Calculated properties

crystal	space group	system	functional	remark	result
Ni(tmeda)Cl2* + B* -> Ni(tmeda)Cl* + BCl* on the (111) surface of nickel	-	tmeda: tetramethylethylenediamine	optB88-vdW//rev-vdW-DF2	the same calculation in rev-vdW-DF2 missed its lab check; the path may rise further; only an estimate, as no saddle converged	ΔE‡ from the separately adsorbed reactants 0.15 eV
glassy InGaZnO4	-	reaction Zn-O + NH3 → Zn-NH2 + H-O of one molecule with one Zn-O bond, single representative site, bond length 1.97 Å, nearest neighbors 5 O for the attacked Zn and 1 Zn and 3 In for the leaving O, whose other bonds lie at 92°, 115° and 139° to the breaking bond	PBE0-D3(BJ) on r2SCAN+rVV10 geometries	the same calculation in r2SCAN+rVV10 missed its lab check on reaction energies; a learned potential made the glass; other bonds change too; the search is unsure in glasses with a metal; the attacked bond doesn't fully break	E(product) − E(empty glass) − E(free molecule) 1.46 eV
WN	Pm-3m	Sc migration by the interstitial mechanism	r²SCAN	not checked against measurements; a structure wasn't relaxed in its final electronic state; a lower path may be missing	Em (3D) 7.39 eV; solution energy at the highest saddle point, relative to bulk Sc 4.89 eV
hafnium diboride	No. 191	Na diffusion via vacancies, substituting for Hf, as a complex with a vacant Hf site	optB86b-vdW on r2SCAN geometries	not checked against measurements; activation energies built on it missed their lab check	Em in the (001) plane 5.39 eV; Em (3D), upper bound 8.90 eV; highest saddle-point energy for solute jumps, relative to the most stable solute–vacancy pair 2.29 eV
polar Pca2₁ HfO2 containing Ag on 6.25% of cation sites together with compensating O-site vacancies on 4.69% of O sites	-	fully relaxed, single Hf30Ag2O61 SQS	HSE	not checked against measurements	orientationally averaged ε∞ 4.38
the transition state of the gas-phase ligand exchange Co(CH2CHCH2)(CO)3 + TiCl4 → CoCl(CO)3 + Ti(CH2CHCH2)Cl3	-	triplet path, step 2 of 2	ωB97X-D3(BJ)	-	Ti–C distance (bond formed in the reaction) 2.14 Å; Mayer bond order (MBO) of the Ti–C bond created during the reaction 1.04
reaction Ru(acac)2(CO)2* → Ru(acac)2(CO)* + CO* on Ru(0001) precovered with 5.0 CH3 per nm²	-	1.59 nm² cell, acac: acetylacetonate	harmonic transition-state theory on r2SCAN+rVV10//rev-vdW-DF2	the same calculation in rev-vdW-DF2 missed its lab check on clean surfaces' barriers; may be too fast, as any rise to the separated fragments isn't counted	log10(k1/s⁻¹), forward step, T = 200 °C 10.0; log10(k1/s⁻¹), forward step, T = 300 °C 10.5; log10(k1/s⁻¹), forward step, T = 400 °C 10.9
interstitial oxygen near the interface between amorphous HfO2 and the underlying amorphous InGaZn4O7	-	0.5 Å deep in the amorphous InGaZn4O7 measured from interface #1, number of bonds: 2 to O for charge +2 e, 2 to Hf and 1 to Zn for charge -2 e	HSE	one site in one model; includes a wider rearrangement of the stack; the defect moves or rebonds away from this site; this method missed its lab check; includes rebonding	1D configuration coordinate offset ΔQ, charge states 0/-2 9.3 amu^½ Å
polar o-phase of ZrO2 (Pca2₁)	-	(011) film, +3% biaxial strain, homogeneous switching via the tetragonal phase	r²SCAN	the same calculation in r2SCAN+rVV10 missed its lab check; the tetragonal structure is distorted; real films switch at far lower fields	forward-switching intrinsic Ec, from the steepest gradient of the energy–polarization path 7.1 MV/cm; intrinsic coercive field from max. dE/dP along the path, backward switching 7.5 MV/cm
adsorbate-free Mo(110) surface	-	ordered monolayer of the sulfonic acid C6H6O3S (R-SO3H → RSO3* + ½ H2, R = phenyl), 4.09 molecules/nm², 2 per cell	r2SCAN+rVV10 on rev-vdW-DF2 geometries	not checked against measurements	ΔE_rxn per molecule (vs uncoated surface + gas, negative if favourable) -3.10 eV; work function of the unfunctionalized surface 4.77 eV
zinc-blende InP	F-43m	Se on P's site next to a vacancy of In, charge -2, atom: Se with 3 In at 2.65 Å, part of the defect	r²SCAN	-	ground-state Bader charge of Se -0.67 e
amorphous In-Ga oxide (In:Ga = 1:5)	-	Ga atom (with a share of the trapped electrons; neighbours O at 1.88, 1.89 and 1.96 Å; nearest metal Ga at 2.41 Å; 2.7 Å from the defect) at interstitial H (charge -1; as a hydroxyl; nearest metals Ga at 2.3 Å, Ga at 2.5 Å, Ga at 2.6 Å, Ga at 2.7 Å and Ga at 2.7 Å)	r2SCAN ΔSCF	not checked against measurements; a learned potential made the glass; metals trap two of the electrons, and in HSE06 such forms are almost never as stable as charge +1; includes a lasting rearrangement of the glass; without the cell's charged background, about 0.2 eV higher per unit of positive charge	ΔBE(Ga 2p) relative to the Ga mean in the defect-free film -0.74 eV
α-cristobalite SiO2(101) with 4.9 single Si-OH groups per nm²	-	etch step (*O)SiF3 + HF(g) + H2O(g) → *OH + H2O(g) + SiF4(g) (HF breaking the last Si-O back bond, with H2O as the proton's relay; once the site has reacted with 2 HF), surface unit cell of 1.63 nm²	HSE06-D3(BJ)//r2SCAN+rVV10	not checked against measurements	E_coads of both molecules before reaction (negative if bound) -1.28 eV; reaction energy from the separated reactants to the separated products -0.03 eV; ΔE (separated reactants → separated products, best site) -0.11 eV; energy of reaction from the isolated reactants to the adsorbed products, without desorption -0.96 eV; co-desorption energy of the two gaseous products 0.94 eV
gas-phase ligand exchange ZnCl2 + Al(N(CH3)2)3 → Zn(N(CH3)2)Cl + Al(N(CH3)2)2Cl	-	-	ωB97X-D3(BJ)	-	298 K reaction entropy at 1 bar 38.7 J/(mol K); change in zero-point energy on reaction -1.0 kJ mol⁻¹
gas-phase dissociation BMe2(NiPr2) → BMe(NiPr2) + CH3	-	-	r2SCAN-D4//ωB97X-D3(BJ)	not checked against measurements	BDE(0 K) 3.84 eV
H-adatom-decorated Ru_W in isolated 1L 2H-WS2	-	-	HSE	such sites, shapes and spins missed their lab check	total spin magnetisation (q = 0) 1 μ_B; d_min(Ru–S) in charge state 0 2.29 Å; Ru Bader charge, charge state 0 0.48 e; d_min(H–S) in charge state 0 1.36 Å; Δz of H above the outermost atomic plane (q = 0) 1.08 Å; H Bader charge, charge state 0 -0.01 e
4H-silicon carbide	-	complex of S substituting for C and N substituting for C (SC–NC), energetically preferred configuration in each charge state	DD-r2SCAN	the pair may not be bound; not checked against measurements	ΔV_rel (q = +2, EF = EV) 7.6 Å3; relaxation volume in charge state +2 with the Fermi level at the conduction band minimum 8.6 Å3; gradient of formation energy against tensile biaxial strain, (001) plane, charge +2, p-type limit (EF at VBM) -274 meV/%; strain derivative of the defect formation energy for uniaxial stress along [100] (tensile strain positive), charge state +2, EF at the VBM, minimum over defect orientations -120 meV/%; strain coefficient of the formation energy (tension positive) for uniaxial loading along [100] with free lateral relaxation, most positive over orientations, charge +2, Fermi level at EV -102 meV/%
H/Ge(100)-(2×1) with H-Ge-Ge-H dimers	-	etch step F2(g) → F (on a further Ge) + F (on the site's neighbour H), with the surface's Ge-H (the named bond) parted, which frees HF (the first reaction of F2 near the Ge-H end group's bond of (*Ge)2(*GeH)GeH), 1.28 nm² supercell	RPBE//r2SCAN+rVV10	not checked against measurements	reaction energy from separated reactants to product -4.04 eV
ScAl	No. 221	Ge diffusion via vacancies, substitutional on the Al site, paired with an Al vacancy, chemical potentials limited by the elemental phases or spontaneous vacancy formation, competing compounds neglected	PBEsol on r2SCAN geometries	the same calculation in r2SCAN missed its lab check; the whole cell distorts, so it may depend on the cell's size; an upper bound; diffusion in real samples may be far faster	activation energy of diffusion with equilibrium vacancies, Sc-rich 2.93 eV; activation energy of diffusion with equilibrium vacancies, Al-rich 3.87 eV
the aqueous reaction H3PO4 + In(OH)2(NHInF(OH)(H2O))(H2O) → P(O)(OH)2(OInF(OH)(H2O)) + In(OH)2(NH2)(H2O)	-	undissociated molecules at 1 mol/L in pure water, no explicit solvent	r2SCAN-D4/SMD//B3LYP-D4	checked against only a few measurements	ΔG_rxn at 25 °C -34.8 kJ mol⁻¹
cluster of 5 Cu atoms on the bare IrO2(110) surface	-	most stable configuration found, no reaction with the surface	GGA-PBEsol	the same calculation in r2SCAN+rVV10 missed its lab check; may include a change of the surface itself; the thin slab distorts	average adatom–adatom binding energy per atom of the cluster, isolated-adatom reference (positive = attractive) 0.52 eV; dissociation energy for loss of one atom as an isolated adatom 0.46 eV; energy per atom relative to the bulk metal 0.41 eV; binding energy per atom relative to free atoms (positive = bound) 3.67 eV; reaction energy for dissociation into adsorbed fragments of 3 and 2 atoms 0.62 eV
a-InZnO (In:Zn = 1:3)	-	Zn atom (bonded to 3 O and 1 H; to 4 O without the defect; 1.91 Å from the defect) at an O vacancy holding two H (charge +2; as one H on metal and a hydroxyl; the missing O was bonded to 4 Zn; nearest metals Zn at 1.9 Å, Zn at 1.9 Å, Zn at 2.1 Å, Zn at 3.2 Å and Zn at 3.4 Å)	r²SCAN	such values missed their lab check; a learned potential made the glass	⁶⁷Zn NMR quadrupolar coupling parameter C_Q 26.5 MHz; EFG asymmetry parameter η 0.23
diamond(111), with one H on each top C atom	-	ordered monolayer of the alkyne C10H18 (C-H* + R-C≡CH → C-CH=CHR*, R = octyl), 3.65 molecules per nm², 1 per cell	optB88-vdW on rev-vdW-DF2 geometries	not checked against measurements	ΔE_rxn per molecule (vs uncoated surface + gas, negative if favourable) -2.05 eV
Ge(SiH3)2(OH)-SiH3 + HF2⁻ + NH4⁺ reaction (aqueous, Ge-Si cleavage, SiGe cluster model)	-	explicit solvation by 3 extra waters, 1 molar etchant in preassociated form, direct channel, not via an adduct	ωB97M-V/SMD//B3LYP-D4	this method missed its lab check; no saddle was found, so a constrained structure stands in for it; in ωB97M-V/SMD it lies below a neighboring minimum, so is no barrier from that side	ΔG(TS1) vs. separated reactants (Ge-F forms, Ge-Si breaks, 25 °C) 154.6 kJ mol⁻¹
gallium(III) nitride	-	Li substituting for Ga (LiGa), charge-neutral, N↑ − N↓ = 2	GGA-PBEsol	from a small supercell, whose images affect the defect strongly	interatomic separation r(Li-N) for the 2 N atoms closest to Li 2.04 Å; Li–N distance (3rd nearest N atom) 2.05 Å; 4th shortest Li–N interatomic distance 2.06 Å
adsorbate-free Pt(111) surface	-	ordered monolayer of the carboxylic acid C12H24O2 (R-COOH → RCOO* + ½ H2, R = undecyl), 4.28 molecules/nm², 2 per cell	rev-vdW-DF2	not checked against measurements	ΔE_rxn per molecule (vs uncoated surface + gas, negative if favourable) -1.07 eV; areal reaction energy ΔE/A (uncoated surface and gas as reference, ΔE < 0 favorable) -4.6 eV/nm²; work function of the unfunctionalized surface 5.99 eV
C diffusion along the coincidence interface of Cu(111) with two sheets of 2H-MoS2	-	19:12 supercell match, relative rotation 6.6°, with the strain (-0.2% and -0.2%) applied to MoS2	rev-vdW-DF2	the same calculation in r2SCAN missed its lab check; an idealized interface	total activation energy for diffusion along [-101] 0.86 eV; total activation energy for diffusion along [1-21] 0.86 eV; activation energy difference relative to bulk diffusion, along the easiest direction -0.22 eV; Qgb − Qv + E_seg (minimum over directions, E_seg < 0 for segregation) -0.43 eV
bare Co(0001) slab	-	surface Co atom (bonded to 9 Co, and to Co of the adsorbate; level with the adsorbate-free surface's top heavy atom; one of 3 alike) beside the adsorbed product of the step Co(C5H5)(CO)* → Co(C5H5)* + CO* (earlier: CoCp(CO)2 dissociates at its bond to CO), at a coverage of 1.19/nm²	r2SCAN+rVV10	the product may have lower forms	length of the shortest cobalt–cobalt bond 2.39 Å; longest Co–Co bond 2.58 Å; bond distance r(Co–Co) to the adsorbate 2.28 Å
bare Rh(111) slab	-	C atom (bonded to H, 2 C and Co; one of 3 alike) of intact adsorbed CoCp2, at a coverage of 1.01/nm²	PBEsol ΔSCF on r2SCAN+rVV10 geometries	its lab check passed, but had no case like this; partly dissociated, with a bond stretched by over 18%; includes a rearrangement of the slab	C 1s core-level binding energy relative to EF (calibrated against one experimental peak) 284.43 eV
overlayer of Al2O3 on (001)-oriented GaAs terminated by arsenic atoms	-	As dangling bond (backed by two Ga) (charge +1; 0.8 Å into the GaAs from the interface; nearest its centre are As at 0.0 Å, Ga at 2.5 Å and As at 2.5 Å) in a stack	PBEsol on HSE06 geometries	atoms' shifts narrowly missed their lab check; one small model of the interface	defect-induced O 1s XPS binding energy shift in the initial-state approximation for the one atom of the lower-valued of 2 types located 3.4 Å from the center of the defect 0.23 eV; defect-induced O 1s XPS binding energy shift in the initial-state approximation for the one atom of the higher-valued of 2 types located 3.4 Å from the center of the defect 0.33 eV; defect-induced initial-state Al 2p core-level shift for one atom 3.7 Å from the defect center 0.41 eV; defect-induced initial-state As 3d core-level shift for one atom 3.8 Å from the defect center 0.19 eV; defect-induced initial-state As 3d core-level shift for one atom 3.9 Å from the defect center 0.23 eV; defect-induced initial-state Ga 2p core-level shift for one atom 4.0 Å from the defect center 0.37 eV
amorphous In-Ga-Zn-O (In:Ga:Zn = 3:2:1)	-	Zn atom (bonded to 4 O; to 5 O without the defect; 1.94 Å from the defect) at an O vacancy (charge 0; the missing O was bonded to 3 In and 1 Zn; nearest metals In at 1.9 Å, Zn at 1.9 Å, In at 2.1 Å, In at 3.2 Å and Zn at 3.5 Å)	LAK on r2SCAN geometries	such values missed their lab check; a learned potential made the glass; it may ionize in a larger cell	⁶⁷Zn NMR quadrupolar coupling parameter C_Q 20.9 MHz
zinc-blende SiGe	F-43m	Fe on Si's site, an ordered alloy, in its lowest form at each charge	r²SCAN	the spin is unsure; not checked against measurements	minimum principal component of the elastic dipole tensor for q = 0 (positive = expansive) -3.1 eV; second-largest principal component of the elastic dipole tensor for charge state 0 (positive if the defect expands the lattice) 3.0 eV; highest principal component of the elastic dipole tensor, P_max (charge state 0, positive for expansion of the host) 3.0 eV